Computed values

CsLiCdSe₂ (P2/c) by M05-2X -> theoretical band gap Eg 5.26 eV
MgLa2SiO6 (R-3) by PBEsol+D3 -> theoretical band gap Eg 3.89 eV
MgCd₃SeTe₃ (P3m1) by PBEsol+D3(BJ) -> theoretical band gap Eg 0.54 eV
Co6Pt2SiGe3 (P3m1) by DFT (PBEsol) -> theoretical band gap Eg 0.00 eV